formula; system; theory; remark; result
the gas-phase reaction SiH2Br2 + H2O → SiH2Br(OH) + HBr; -; CCSD(T)//PBE0-D3(BJ); -; reaction enthalpy at 298 K -12.7 kJ/mol
the gas-phase reaction Al(N(CH3)2)2Cl → Al(N(CH3)2)Cl + N(CH3)2; -; r2SCAN-D4//PBE0-D3(BJ); not checked against measurements; reaction enthalpy at 298 K 347.3 kJ/mol
the gas-phase reaction As(OEt)3 → As(OH)(OEt)2 + C2H4; -; ωB97M-V//PBE0-D3(BJ) in PySCF; not checked against measurements; reaction enthalpy at 298 K 54.2 kJ/mol
the gas-phase reaction CH3N(CH3)CH2CH2NCH2 → CH3N(CH2)CH3 + CH2NCH2; -; r2SCAN+rVV10//PBE0-D3(BJ); not checked against measurements; reaction enthalpy at 298 K 242.5 kJ/mol
gas-phase proton-transfer reaction RhCl3 + HCOOH → Rh(HCOO)Cl2 + HCl; -; ωB97M-V//ωB97X-D3(BJ); "this method missed its lab check on transition metals' reaction enthalpies; a ground state's spin is unsure"; "reaction enthalpy at 298 K -13.2 kJ/mol; Gibbs energy of reaction at 100 °C and 1 bar -5.3 kJ/mol; Gibbs energy of reaction at 200 °C and 1 bar -3.4 kJ/mol; Gibbs energy of reaction at 300 °C and 1 bar -1.7 kJ/mol; Gibbs energy of reaction at 400 °C and 1 bar -0.1 kJ/mol"
gas-phase silylation SiHCl3 + SiHCl3 → SiHCl2SiCl3 + HCl; -; PW6B95-D3(BJ)//ωB97X-D3(BJ); not checked against measurements; reaction enthalpy at 298 K 95.4 kJ/mol
the gas-phase ligand exchange ScBr3 + SiH3N(CH3)2 → Sc(N(CH3)2)Br2 + SiH3Br; -; r2SCAN-D4//ωB97X-D3(BJ); not checked against measurements; reaction enthalpy at 298 K 37.6 kJ/mol
gas-phase reaction B(NEtMe)3 → BH(NEtMe)2 + MeN=CHMe; -; PBE0-D3(BJ); not checked against measurements; "reaction enthalpy at 298 K 144.6 kJ/mol; reaction entropy at 298 K and 1 bar 196 J/(mol K)"
addition reaction RuOF4 + HCl → Ru(OH)ClF4 in the gas phase; -; ωB97M-V//ωB97X-D3(BJ); "not checked against measurements; spin-contaminated"; "reaction enthalpy at 298 K 47.3 kJ/mol; Gibbs energy of reaction at 100 °C and 1 bar 90.2 kJ/mol; Gibbs energy of reaction at 200 °C and 1 bar 101.4 kJ/mol; Gibbs energy of reaction at 300 °C and 1 bar 112.4 kJ/mol; Gibbs energy of reaction at 400 °C and 1 bar 123.2 kJ/mol"
gas-phase reaction Cu(P(CH3)3)(acac) → Cu(P(CH3)3) + acac; acac: acetylacetonate; r2SCAN+rVV10//PBE0-D3(BJ); not checked against measurements; reaction enthalpy at 298 K 427.4 kJ/mol
gas-phase reaction Al(EtCp)(CH3)2 → Al(CH3)2 + EtCp; -; optB88-vdW//PBE0-D3(BJ); not checked against measurements; reaction enthalpy at 298 K 298.6 kJ/mol
gas-phase reaction SiH3(NsBu2) + HF → SiH3F + HNsBu2; -; r2SCAN-D4//PBE0-D3(BJ); not checked against measurements; reaction enthalpy at 298 K -89.1 kJ/mol
gas-phase reaction Ni(CO)4 → Ni(CO)3 + CO; -; r2SCAN+rVV10//PBE0-D3(BJ); the same calculation in ωB97M-V missed its lab check; reaction enthalpy at 298 K 139.3 kJ/mol
gas-phase reaction MoCl5 + SiH(OSiH3)3 → MoHCl4 + SiCl(OSiH3)3; "second reactant: a molecular model of a hydride; surface modeled: silica"; PBE0-D3(BJ)//ωB97X-D3(BJ); not checked against measurements; reaction enthalpy at 298 K -47.1 kJ/mol
the gas-phase reaction SiH3N(CH3)2 → SiH3NCH3 + CH3; -; r2SCAN-D4//PBE0-D3(BJ); not checked against measurements; reaction enthalpy at 298 K 316.8 kJ/mol
gas-phase reaction Al(CH3CH(CH3)O)I2 → AlHI2 + CH3C(CH3)O; -; ωB97M-V//PBE0-D3(BJ); not checked against measurements; reaction enthalpy at 298 K 179.5 kJ/mol